Al(NMe2)3 adsorbed on bare CoSi2(111), ending in a Si-Co-Si trilayer, coverage 0.91 per nm², intact
functional: rev-vdW-DF2
shortest Al-Co bond length between adsorbate and surface: 2.44 Å

Al(CH3)2Cl2(ads) on CoAl(110) with Al/Co termination
functional: rev-vdW-DF2
remark: a bond is so stretched that an adsorbate may be little more than its pieces; a pose with a barely broken bond is lower; some starts fell apart, so it may be short-lived
minimum adsorbate–surface Al–Co distance: 2.59 Å
shortest Al(adsorbate)–Al(surface) bond length: 2.94 Å
minimum adsorbate–surface Cl–Co distance: 2.34 Å
minimum adsorbate–surface Cl–Al distance: 2.47 Å
intramolecular Al–C bond length of the adsorbed species: 1.98 Å